1. In<sub>3</sub>GaN<sub>2</sub>As<sub>2</sub> in No. 38, neutral antisite N on the As sublattice, vs. pure elements, 32 atoms/cell: PET-OMat-S (machine-learned potential) defect formation enthalpy ΔH<sub>f</sub> 0.46 eV
2. Mg<sub>6</sub>SnO<sub>8</sub> in No. 225, substitutional Ag impurity at the Mg site, site fraction 1/24: mBEEF total magnetization of the cell 1 Bohr magnetons, maximum site-projected spin moment 0.481 Bohr magnetons
3. Ca3PdGa3Ge2 in P31m, Al substituting for Ge, 1 in 6: HSE06 D(E) averaged from about 0.4 eV below to about 0.4 eV above E<sub>F</sub> 0.312 states/eV per atom
4. Ba2PdAg3Bi4 in P-4m2, Mg substituting for Ag (4-fold site), 8.33% Mg: r2SCAN (remark: doubtful) D(E) averaged from about 0.4 eV below to about 0.4 eV above E<sub>F</sub> 0.414 states/eV per atom
5. (11-20) Ti<sub>3</sub>InS<sub>6</sub> surface in No. 148, film thickness 11.6 Å: HSE06 vacuum work function 5.07 eV
6. MgScPt in Pnma, (001) surface, 8.3 Å film: r²SCAN+SOC surface energy σ 1.33 J m-2
7. TiNbMo2 in Fm-3m, neutral Nb vacancy, 32-atom cell: SG4 D(E) averaged from about 0.4 eV below to about 0.4 eV above E<sub>F</sub> 1.062 states/eV per atom
8. (100) Ru<sub>2</sub>CuAl<sub>3</sub> surface in No. 129, film thickness 4.2 Å: r2SCAN avg. NN distance r<sub>NN</sub> 2.489 Å, film thickness t from the outermost nuclear positions 2.622 Å, minimum distance between any two atoms 2.442 Å